| Formula | Space group | Functional | Remark | n at 589 nm | Extinction coefficient at 589 nm |
|---|---|---|---|---|---|
| Zr3Ru | Pm-3n | r2SCAN | doubtful: two programs disagree under PBEsol | 3.770 | 4.633 |